DFT results

PET-OMAD-S (machine-learned potential) predicts that Al4NAs3 [Amm2] (+2% biaxial strain in the (010) plane) has a volume per atom of 20 Å^3/atom. hybrid DFT (HSE06) predicts that O6Sb2SnSr [R3] (+3% [0001] uniaxial strain) has a computed smallest direct gap of 4.348 eV. HISS+SOC predicts that ScSbSe [P4/nmm] (+1.5% uniaxial strain along [001]) has a computed VBM–CBM gap of 0.0 eV. PBEsol+SOC predicts that the In-Sn compound InSn [P4/mmm] has a computed VBM–CBM gap of 0.0 eV. When InSn (phase not stated) is measured, the band gap is 0 eV (a metal, no gap). DFT (r2SCAN) predicts that aluminium orthophosphate (AlPO4) [I-4] (remark: doubtful: two programs disagree under PBEsol) has a ν_VRH of 0.128. Experiment gives AlPO4 (α-quartz type, P3121) a Poisson's ratio of 0.09 (298 K, Hill average from single-crystal constants, ultrasonic pulse). PET-MAD-S 1.6+D3(BJ) (machine-learned potential) gives CdGeIn2N4 [I-42m] a volume per atom of 14 Å^3/atom. r2SCAN-L predicts that AlLiO6PbSn [R3] has an electron effective mass of 0.33 mₑ. hybrid DFT (HSE06) predicts that SSeSn6Te4 [P3m1] has a computed VBM–CBM gap of 0.4 eV. PBEsol+D3(BJ) gives AlBP2 [P3m1] (at 5 GPa) a volume per atom of 15 Å^3/atom. PET-OMat-S (machine-learned potential) gives Nb4Rh4Sn3Sb (niobium rhodium tin antimonide) [P-43m] a volume per atom of 20 Å^3/atom. DFT (r2SCAN) gives KLi2F3 (potassium lithium fluoride) [Immm] a mean κ_lat (T = 300 K) of 3.847 W/m-K and a direction-averaged lattice contribution to the thermal conductivity at 300 K with every element isotopically pure of 3.866 W/m-K. DD-PBE0 predicts that Cu2InAlSe4 [I-4] (+1.5% biaxial strain in the (001) plane) has a computed smallest direct gap of 1.124 eV. DFT (r2SCAN) gives A15 Mo3Sn [Pm-3n] (+1.6% biaxial strain in the (110) plane) a computed VBM–CBM gap of 0.0 eV. DFT (r2SCAN) gives Nb4B2SnTe [P-6m2] (+1.2% uniaxial strain along [11-20]) a computed VBM–CBM gap of 0.0 eV. DFT (PBEsol) predicts that Ba4Zr3O10 (barium zirconium oxide) [I4/mmm] has a single-crystal elastic constant C33 of 249.1 GPa, a single-crystal elastic constant C44 of 59.45 GPa, a ν_VRH of 0.269, a polycrystalline P-wave velocity of 6.210 km/s, a S-wave velocity of the polycrystalline material of 3.491 km/s and a ΘD (elastic) of 464.6 K. optB86b-vdW predicts that the Ni-Cu-Al compound NiCu2Al [P4/mmm] has a formation energy per atom of -0.3 eV atom⁻¹. PET-OMAD-S (machine-learned potential) gives the Ta-Cu-Ag compound Ta6Cu3Ag [Amm2] a Hill shear modulus of 51.27 GPa, a Young's modulus (Voigt–Reuss–Hill average) of 140.2 GPa, a ν_VRH of 0.367, a polycrystalline P-wave velocity of 4.098 km/s, a S-wave velocity of the polycrystalline material of 1.878 km/s and a ΘD (elastic) of 251.0 K. HSE12s predicts that MgZnRh2N2 (magnesium zinc rhodium nitride) [P4/mmm] has a bulk modulus B of 173 GPa. hybrid DFT (HSE06) gives CrB-type niobium monoboride (remark: without LO-TO splitting) a highest Γ-point phonon frequency of 613 cm⁻¹. DFT (r2SCAN) gives AlAs2Ga3P2 [Fmm2] (remark: without LO-TO splitting) a highest Γ-point phonon frequency of 415 cm⁻¹. HSE12s predicts that Cu3Au-type MnNi3 (under biaxial strain of +1.6% in the (001) plane, other dimensions fixed) has a total magnetic moment per atom of 1.8 Bohr magnetons per atom. In experiments on unstrained Ni0.75Mn0.25 (Pm-3m), the saturation moment per atom is 1.02 μB (atomically ordered). DFT (r2SCAN) predicts that the Zr-Al compound Zr5Al [Cmmm] has a volume per atom of 22 Å^3/atom. hybrid DFT (HSE06) predicts that Pb3CdSTe3 [R3m] has a computed VBM–CBM gap of 0.9 eV. r2SCAN+D3(BJ) gives ordered In0.375Ga0.625N [P3m1] a formation energy per atom of -0.4 eV atom⁻¹. PET-OMat-S (machine-learned potential) gives As2Bi3GaIn4 [R3m] (remark: without LO-TO splitting) a highest Γ-point phonon frequency of 196 cm⁻¹. RPA@r2SCAN predicts that the Al-Ag-Zn compound AlAgZn [P-6m2] has a formation energy per atom of 0.1 eV atom⁻¹. DFT (PBEsol) gives VMoF6 (vanadium molybdenum fluoride) [R-3] (+1.5% [11-20] uniaxial strain) a wavenumber of the lowest-lying optical phonon at the Brillouin zone centre (negative if imaginary) of 101.1 cm⁻¹. GFN1-xTB (tight binding) predicts that ordered Ga0.5Al0.5As [R-3m] (remark: without LO-TO splitting) has a highest Γ-point phonon frequency of 235 cm⁻¹. PET-MAD-S 1.6 (machine-learned potential) gives AgCuGeS2Te [Cm] (+1.5% biaxial strain parallel to (010)) (remark: without LO-TO splitting) a highest Γ-point phonon frequency of 349 cm⁻¹. DFT-LDA gives AsB3InPSb2 [P1] a volume per atom of 18 Å^3/atom. PET-OMAD-S (machine-learned potential) gives the V-Cu-Ga compound VCuGa2 [P4/mmm] a formation energy per atom of -0.2 eV atom⁻¹. DFT (PBEsol) predicts that tialite (dialuminium titanium pentaoxide) (+0.75% biaxial strain parallel to (100)) (remark: without LO-TO splitting) has a highest Γ-point phonon frequency of 859 cm⁻¹.